Rb₂Ir₂PtGe₃ (P-42m) / r²SCAN / magnetic moment per atom 0.00 Bohr magnetons per atom
TiV₂ZnC₂ (P-6m2) / r²SCAN / magnetic moment per atom 0.00 Bohr magnetons per atom
Ag₁₄RhI₃F₁₂ (C2/m) / r2SCANh / magnetic moment per atom 0.07 Bohr magnetons per atom
CuPSe₂ (P2₁/c) / r2SCAN+rVV10 / magnetic moment per atom 0.00 Bohr magnetons per atom
Ag₇PdF₄ (P-3m1) / r²SCAN / magnetic moment per atom 0.00 Bohr magnetons per atom
Nb₂Co₂AlSb (I-42d) / r²SCAN / magnetic moment per atom 0.00 Bohr magnetons per atom
BiHgO2Cl (P21/m) / r2SCAN+D4 / magnetic moment per atom 0.00 Bohr magnetons per atom
HgGa₂SnAsP₃ (Cm) / r2SCAN+rVV10 / magnetic moment per atom 0.00 Bohr magnetons per atom
W₇TcSi₂ (P4/mmm) / r²SCAN / magnetic moment per atom 0.00 Bohr magnetons per atom
Zn₂P₂Se₆ (C2/m) / vdW-DF3-opt2 / magnetic moment per atom 0.00 Bohr magnetons per atom
Li₁₀Ca₂O₇ (P-3m1) / r²SCAN / magnetic moment per atom 0.00 Bohr magnetons per atom
Mg2Pt4Si (P4/mmm) / r²SCAN / magnetic moment per atom 0.00 Bohr magnetons per atom
Ba9Ni4Sn5O27 (Cm) / r²SCAN / magnetic moment per atom 0.00 Bohr magnetons per atom
PaCo₃ (P6₃/mmc) / r²SCAN / magnetic moment per atom 0.43 Bohr magnetons per atom
NaTa₂N₃ (R3m) / r²SCAN / magnetic moment per atom 0.00 Bohr magnetons per atom
La₃Y₂Al₃O₁₂ (Ia-3d) / PBEsol / magnetic moment per atom 0.00 Bohr magnetons per atom
Mg12Cd5InSe6S12 (Cm) / HSEsol / magnetic moment per atom 0.00 Bohr magnetons per atom
Ni₃₈TeO₄₀ (Cm) / r2SCAN+U / magnetic moment per atom 0.00 Bohr magnetons per atom
KMg₄Te₄I (P2₁3) / r2SCAN+rVV10 / magnetic moment per atom 0.00 Bohr magnetons per atom
Li2W5S12 (P2) / r2SCAN+rVV10 / magnetic moment per atom 0.00 Bohr magnetons per atom
Lu₂HfS₅ (C2/m) / r2SCAN+D4 / magnetic moment per atom 0.00 Bohr magnetons per atom
BaCdHfTe₄ (Ama2) / r2SCAN+rVV10 / magnetic moment per atom 0.00 Bohr magnetons per atom
Zr₁₅Ni₁₆Sn₁₄Sb₂ (I-42m) / r²SCAN / magnetic moment per atom 0.00 Bohr magnetons per atom
AcAl₃Te₆ (P4/ncc) / r2SCAN+rVV10 / magnetic moment per atom 0.00 Bohr magnetons per atom
HfMnIr₂ (Fm-3m) / r²SCAN / magnetic moment per atom 1.25 Bohr magnetons per atom
CeAl₄ (Imma) / r²SCAN / magnetic moment per atom 0.00 Bohr magnetons per atom
MgHgGeTe₄ (I-4) / r2SCAN+rVV10 / magnetic moment per atom 0.00 Bohr magnetons per atom
Zr₃P (P4₂/n) / r²SCAN / magnetic moment per atom 0.00 Bohr magnetons per atom
Gd2O2(CO3) (Cmcm) / r²SCAN / magnetic moment per atom 0.00 Bohr magnetons per atom
Nb₅Se₈ (C2/m) / r2SCAN+rVV10 / magnetic moment per atom 0.00 Bohr magnetons per atom
Ti2VO6 (P42/mnm) / r2SCAN+U+rVV10 / magnetic moment per atom 0.00 Bohr magnetons per atom
AgZn2AlS4 (I-42m) / HSE06 / magnetic moment per atom 0.00 Bohr magnetons per atom